First-principles data

crystal & space group & case & method & remark & result \\
\hline
Mg$_{2}$La$_{3}$In$_{4}$ & C2/m & - & HSE & - & D(E) averaged from about 0.2 eV below to about 0.2 eV above E$_{F}$ 0.468 states/eV per atom \\
La$_{3}$Cr$_{2}$N$_{6}$(101) surface & I4/mmm & 11.2 Å film & HSE & - & D(E) averaged from about 0.2 eV below to about 0.2 eV above E$_{F}$ 0.102 states/eV per atom; spin polarisation of the electronic states near the Fermi level 96.72 % \\
MgLa2Pd3As4 & C222 & - & r²SCAN & - & D(E) averaged from about 0.4 eV below to about 0.4 eV above E$_{F}$ 0.316 states/eV per atom \\
CoAuAgSn2 & P3m1 & (11-20) surface, 8.7 Å film & r²SCAN & - & D(E) averaged from about 0.2 eV below to about 0.2 eV above E$_{F}$ 0.416 states/eV per atom; spin polarisation of the electronic states near the Fermi level -2.84 %; maximum atom-resolved spin moment 1.861 μ_B \\
HfTa$_{3}$C$_{2}$As$_{2}$(11-20) surface & P3m1 & 8.3 Å film & GGA-PBEsol & - & WF 4.17 eV \\
BaLa$_{2}$Se$_{3}$ & P-3m1 & Te substitutional on Se (TeSe) (next to 3 Ba and 3 La), 1 in 12 & r2SCAN+SOC & - & D(E) averaged from about 0.4 eV below to about 0.4 eV above E$_{F}$ 0.448 states/eV per atom \\
Mg$_{4}$Au$_{3}$As(10-10) surface & R-3m & 5.3 Å film & MS-B86bl & - & D(E) averaged from about 0.2 eV below to about 0.2 eV above E$_{F}$ 0.266 states/eV per atom \\
Mn$_{3}$Ge(311) surface & Pm-3m & 5.4 Å film & HSE & - & D(E) averaged from about 0.2 eV below to about 0.2 eV above E$_{F}$ 0.314 states/eV per atom; spin polarisation of the electronic states near the Fermi level 10.48 %; maximum atom-resolved spin moment 4.028 μ_B \\
Mo$_{5}$Al$_{3}$(001) surface & I4/mcm & 6.6 Å film & HSE & - & WF 4.76 eV \\
Y$_{2}$SSe$_{2}$ & Immm & - & PET-OMat-S (machine-learned potential) & - & ΔE$_{f}$ -1.96 eV/atom \\
Cu$_{3}$Sn & - & thin (001)-oriented layer, about 10 Å thick, with In for the outermost Sn & GGA-PBEsol & - & average nearest-neighbor distance 2.566 Å; separation of the outermost nuclei along the surface normal 8.091 Å; distance from a substituent to the closest unsubstituted atom of the slab 2.695 Å \\
MgSc$_{3}$In$_{2}$ & P4/mmm & - & MACE-MPA-0 (machine-learned potential) & - & compression modulus 58 GPa \\
MgAu$_{2}$AgAl$_{2}$(10-10) surface & P-3m1 & 11.6 Å film & DFT-LDA & doubtful & D(E) averaged from about 0.2 eV below to about 0.2 eV above E$_{F}$ 0.307 states/eV per atom \\
GaSF & - & I substituting for S in a sheet, 1 in 12 & r2SCAN+D4 & doubtful & M$_{tot}$ per cell 0.000 μ_B; maximum atom-resolved spin moment 0.000 μ_B \\
Y$_{3}$Pd$_{2}$(100) surface & P4/mbm & 11.5 Å film & HSE & doubtful: it includes the strain energy of another functional's geometry & γ$_{surf}$ 1.18 J/m2 \\
YNi$_{6}$Ge$_{6}$ & P-31m & neutral Ge vacancy (VGe) (site 1 of 3), 39-atom cell, from the pure elements & BEEF-vdW & doubtful: it includes the strain energy of another functional's geometry & energy of formation 1.13 eV \\